| compound | system | method | remark | result |
|---|---|---|---|---|
| monoclinic HfO2(001) (aminated, bridging NH2: 3.8 nm⁻², bridging OH: 3.8 nm⁻²) | reaction N-H* + MoO2Cl2 → N-MoO2Cl* + HCl at a full inhibitor layer of aniline (bound by aniline + NH2* → C6H6N* + NH3; 3.8 per nm²), less one molecule per cell,, 1.06 nm² surface unit cell, gas-phase pressure of 10 Pa | transition-state theory on ωB97M-V//r²SCAN+rVV10 | not checked against measurements; an unconfirmed saddle; the slab has a lower form; with estimated vibrations | Arrhenius activation energy of the surface reaction starting from the adsorbed state at 400 °C 0.83 eV; log10 of the rate constant from the adsorbed state in s⁻¹ at 400 °C 7.0; base-10 logarithm of the reverse rate coefficient in s⁻¹ at 400 °C 9.1; log10 of the reaction probability at 400 °C 0.0 |
| amorphous Al2O3 with 7.2 OH per nm² | reaction SiH2Cl2 → SiH2Cl* + Cl* (with one of the surface's OH pulled off it and onto the Si, so that the unit has no bond to the surface), 1.11 nm² cell | ωB97M-V//r²SCAN+rVV10 | not checked against measurements; a product has no bond to the surface, and might desorb; one patch of a glass that a learned potential made; other bonds change too; the slab has a lower form | energy of the adsorbed products relative to the separated reactants -1.04 eV |
| bare Mo(110) | MoO2Cl2 adsorbed on a full inhibitor layer of iodoethane (bound by EtI → C2H5* + I*; 2.6 per nm²), 1.54 nm² cell, gas at 10 Pa | transition-state theory on optB88-vdW//r²SCAN+rVV10 | not checked against measurements; the inhibitors move aside, over an unknown barrier; with estimated vibrations | log10(θ) at adsorption-desorption equilibrium for the intact molecule, 400 °C, reactions ignored 0.0 |
| Cu (111), bare | reaction CoCp(CO)2 → Co(C5H5)(CO)* + CO* (CoCp(CO)2 = dicarbonyl(cyclopentadienyl)cobalt) at a full inhibitor layer of acetylacetone (enol) (bound by Hacac → C5H7O2* + ½ H2; 2.7 per nm²), less one molecule per cell,, A = 1.48 nm² per cell | rev-vdW-DF2//r²SCAN+rVV10 | not checked against measurements; an unconfirmed saddle; the inhibitors move aside, over an unknown barrier | transition-state energy relative to the separated reactants -0.62 eV; activation barrier from the adsorbed state 0.25 eV; transition-state energy difference between the inhibited and uninhibited surfaces (inhibited − uninhibited, each at its best site) -0.02 eV |
| bare cubic TaN(100), distorted versus methylated amorphous SiO2 (a model of SiOCH), with 2.8 Si-CH3 and 1.4 OH per nm² | initial uptake of tricarbonyl(2,3-dimethylbutadiene)ruthenium with no inhibitor, at 10 Pa precursor | transition-state theory on optB88-vdW//r²SCAN+rVV10 (no better than guessing on published processes) | r2SCAN+rVV10 missed its lab check on sticking probabilities; first steps on ideal surfaces, not a film's selectivity; one patch of a glass that a learned potential made; the slab may have a lower form; this approach missed its lab check on selectivity; uptake on SiOCH may be too low; uptake on TaN(100) may be too high | log10 of the uptake rate ratio, TaN(100) versus SiOCH, 150 °C 10.5 |
| W (110), bare | reaction C4H9S* + H2O → BuSH + OH* at a full inhibitor layer of butanethiol (bound by BuSH → C4H9S* + ½ H2; 6.1 per nm²), A = 1.48 nm² per cell | rev-vdW-DF2//r²SCAN+rVV10 | r2SCAN+rVV10 missed its lab check on layers' densities and losses | transition-state energy relative to the separated reactants 0.48 eV; energy of the adsorbed products relative to the separated reactants 0.32 eV; reaction energy to the fully separated products, referenced to the separated reactants 1.37 eV; desorption energy of the gaseous by-product 1.05 eV |
| bare TiN(100) | bis(N,N'-diisopropylacetamidinato)manganese adsorbed on a full inhibitor layer of aniline (bound by aniline → C6H6N* + ½ H2; 4.5 per nm²), 1.78 nm² cell | optB88-vdW//r²SCAN+rVV10 | not checked against measurements | adsorption energy for molecular (undissociated) adsorption, negative if favourable -0.99 eV |
| Si(100)-(2×1):H with one H per dimer atom | bis(tert-butylimido)bis(dimethylamido)molybdenum adsorbed, A = 2.36 nm² per cell | transition-state theory on ωB97M-V//r²SCAN+rVV10 | not checked against measurements | common logarithm of k_des in s⁻¹ for the molecularly adsorbed species leaving intact at 150 °C 10.8; common logarithm of k_des in s⁻¹ for the molecularly adsorbed species leaving intact at 250 °C 12.5 |